Computed values

formula, system, method, remark, result
clean Rh(111), "Mo atom (bonded to 5 Cl, and to 3 Rh of the surface) of intact adsorbed MoCl5, surface concentration Γ = 1.01 nm⁻²", r²SCAN ΔSCF on r²SCAN+rVV10 geometries, not checked against measurements; includes a rearrangement of the slab; about the mean of a spin-split line; less sure for a transition metal in a compound, "core-level Mo 3d5/2 binding-energy shift (relative to Mo bonded to 6 C in gaseous hexacarbonylmolybdenum, after adding the adsorbate-free surface's work function) -0.95 eV; initial-state part of the Mo 3d5/2 shift (relative to Mo bonded to 6 C in gaseous hexacarbonylmolybdenum, after adding the adsorbate-free surface's work function) 2.16 eV; final-state (screening) part of the Mo 3d5/2 shift (relative to Mo bonded to 6 C in gaseous hexacarbonylmolybdenum, after adding the adsorbate-free surface's work function) -3.11 eV"
clean Ta(110), "Mo atom (in F4Mo; bonded to 4 F, and to 2 Ta of the surface) of reacted MoF6 (split into F4Mo (on Ta) and 2 × F (on Ta)), surface concentration Γ = 0.81 nm⁻²", r²SCAN ΔSCF on r²SCAN+rVV10 geometries, not checked against measurements; other products may be lower; less sure for a transition metal in a compound, "core-level Mo 3d5/2 binding-energy shift (relative to Mo bonded to 6 F in gaseous MoF6, after adding the adsorbate-free surface's work function) -10.57 eV; initial-state part of the Mo 3d5/2 shift (relative to Mo bonded to 6 F in gaseous MoF6, after adding the adsorbate-free surface's work function) -5.98 eV; final-state (screening) part of the Mo 3d5/2 shift (relative to Mo bonded to 6 F in gaseous MoF6, after adding the adsorbate-free surface's work function) -4.59 eV"